Calculated properties

Formula  Space group  Case  Method  Result
ferroelectric orthorhombic hafnia  -  pair made of a Si-on-Hf substitution and the O self-interstitial, charge state +2, 3-fold coordinated O site, C1 symmetry  PBEsol at r2SCAN's lattice  mean distance from Si to 3 O neighbours (for the defect's Si) 1.686 Å; bond length O-O (the 2nd shortest at the defect) 1.484 Å; bond length O-O (the shortest at the defect) 1.455 Å
alpha-aluminum oxide  R3̄c, #167  pair made of a C-on-O substitution and a Si-on-Al substitution, C1 geometry, q = +1  HSE06 at r2SCAN's lattice  mean distance from Si to 3 O neighbours (for the defect's Si) 1.783 Å; bond length C-Si (at the defect) 1.828 Å